Computed values

At the PBEsol level, a Li-for-Ge substitution (LiGe) in D019 Fe3Ge in P6_3/mmc (1 of 6 replaced) shows a DOS within ~0.4 eV of E_F of 0.843 states/eV per atom, a spin polarisation in the vicinity of the Fermi level of -11.75 %, a net μ_spin per cell of 37.61 Bohr magnetons and a maximum local spin moment of 2.176 Bohr magnetons.
According to HSE06, P substituting for C (site 3 of 3) in Hf3Zr2C3N2 in Cm (1 in 9) has a DOS within ~0.4 eV of E_F of 0.195 states/eV per atom.
At the r2SCAN level, a Sn-for-Mg substitution (SnMg) (site 1 of 2) in ordered Ba2.5Sr0.5Mg2 in P4/mmm (1 of 16 replaced) shows a DOS within ~0.4 eV of E_F of 0.992 states/eV per atom.
According to r2SCAN, Ga substituting for B (8-fold site) in Mn3AlB4 in Pmmm (1 in 16) (remark: doubtful: the cells may be in different spin or electronic states, so their differences needn't come from the stated change) has a DOS within ~0.4 eV of E_F of 0.416 states/eV per atom, a spin polarisation in the vicinity of the Fermi level of -36.73 %, a net μ_spin per cell of 26.87 Bohr magnetons and a maximum local spin moment of 2.467 Bohr magnetons.
According to EV93, Zn3PbSe4 in Pm-3m has a DOS within ~0.4 eV of E_F of 0.164 states/eV per atom.
According to LDA, V substituting for Co (6-fold site) in Hf4Co7Ge6 in Im-3m (1 in 14) has a DOS within ~0.4 eV of E_F of 0.528 states/eV per atom.
At the WC level, Sc2InS4 in I41/amd shows a DOS within ~0.4 eV of E_F of 0.389 states/eV per atom.
At the r2SCAN+rVV10 level, IrPtTe6 in R-3 shows a DOS within ~0.4 eV of E_F of 0.383 states/eV per atom.
According to r2SCAN, a neutral Tl vacancy (site 1 of 3) in Sr5Tl3 in Fmmm (32-atom cell) has a DOS within ~0.4 eV of E_F of 1.032 states/eV per atom.
At the LDA level, TiMo3Te8 in Pmm2 shows a DOS within ~0.4 eV of E_F of 0.470 states/eV per atom.
According to r2SCAN+rVV10, PdRhAg in P2/m has a DOS within ~0.4 eV of E_F of 1.213 states/eV per atom.
At the HSE12 level, a Mo-for-In substitution (MoIn) in Cu3Au-type Pt3In (1 of 8 replaced) shows a DOS within ~0.4 eV of E_F of 0.417 states/eV per atom.
According to r2SCAN, a Pd-for-Pt substitution (PdPt) in PtB in R-3m (1 of 14 replaced) has a DOS within ~0.4 eV of E_F of 0.207 states/eV per atom.
At the PBEsol level, CaAu4Al8Si in P4mm shows a DOS within ~0.4 eV of E_F of 0.280 states/eV per atom.
At the r2SCAN level, Sn substituting for Si in Sr3Al2Si2 in Immm (25% Sn) shows a DOS within ~0.4 eV of E_F of 0.293 states/eV per atom.
At the BLYP level, neutral H at an interstitial site (H_{i}) in NiCu6Zn in P4/mmm (32-atom supercell) shows a DOS within ~0.4 eV of E_F of 0.329 states/eV per atom.
At the HISS level, a Sn-for-Al substitution (SnAl) in Al2C in P-3m1 (1 of 18 replaced) shows a DOS within ~0.4 eV of E_F of 0.081 states/eV per atom.
At the PBEsol level, a neutral vacant Zr site (VZr) in ZrN in I4/mmm (biaxial ε_∥ = +1.6% on (001), 32 atoms/cell) shows a DOS within ~0.4 eV of E_F of 0.327 states/eV per atom.
According to PBEsol, Co6NiCu5 in Pm has a DOS within ~0.4 eV of E_F of 1.029 states/eV per atom, a spin polarisation in the vicinity of the Fermi level of -65.13 % and a maximum local spin moment of 1.667 Bohr magnetons.
At the r2SCAN+rVV10 level, a neutral Sn vacancy (site 1 of 2) in Sn3Se4 in R-3m (28-atom cell) shows a DOS within ~0.4 eV of E_F of 0.393 states/eV per atom.
According to r2SCAN+SOC, Zr substituting for In in D019 Ti3In in P63/mmc (16.7% Zr) has a DOS within ~0.4 eV of E_F of 1.111 states/eV per atom.
At the LDA level, CuZr2Sb3 in P-4m2 shows a DOS within ~0.4 eV of E_F of 0.537 states/eV per atom.
At the r2SCAN+SOC level, a Zn-for-Pd substitution (ZnPd) (site 4 of 5) in Sc3Pd12In in P4/mmm (dopant: Zn, 8.33%) shows a DOS within ~0.4 eV of E_F of 0.366 states/eV per atom.
At the PBEsol level, a neutral vacant La site (VLa) in MgLa2Pd2 in P4/mbm (30-atom supercell) shows a DOS within ~0.4 eV of E_F of 0.662 states/eV per atom.